DFT results

Au4NiCoMg6 in I4/mmm by DFT-PBEsol (remark: doubtful: it relaxed to a cell whose proportions differ from the given one's by over 8%) => mean atomic volume 16 Å^3/atom